First-principles data

Within r2SCAN, Ba₂Ca₅ (R3̄m) (remark: metallic, and in good metals electrons carry most of the heat) is found to have a B/G ratio of 1.73, a longitudinal sound velocity of 3.23 km s⁻¹, a shear wave velocity of 1.85 km s⁻¹, an average sound velocity of 2.05 km s⁻¹, a Θ_D of 168 K and a κ_L,min of 0.29 W/(m K).

Within r2SCAN, LaRhSbO (P4/nmm) (remark: metallic, and in good metals electrons carry most of the heat) is found to have a B/G ratio of 2.16, a longitudinal sound velocity of 4.24 km s⁻¹, a shear wave velocity of 2.27 km s⁻¹, an average sound velocity of 2.53 km s⁻¹, a Θ_D of 277 K and a κ_L,min of 0.66 W/(m K).

Ca8Pd2Sn (C2/m) was studied in r2SCAN (remark: metallic, and in good metals electrons carry most of the heat), where its B/G ratio equals 3.46, its longitudinal sound velocity equals 3.68 km s⁻¹, its shear wave velocity equals 1.68 km s⁻¹, its average sound velocity equals 1.90 km s⁻¹, its Θ_D equals 179 K and its κ_L,min equals 0.40 W/(m K).

Within r2SCAN, YbPtGe (Pnma) (remark: metallic, and in good metals electrons carry most of the heat) is found to have a B/G ratio of 2.51, a longitudinal sound velocity of 3.70 km s⁻¹, a shear wave velocity of 1.89 km s⁻¹, an average sound velocity of 2.12 km s⁻¹, a Θ_D of 236 K and a κ_L,min of 0.58 W/(m K).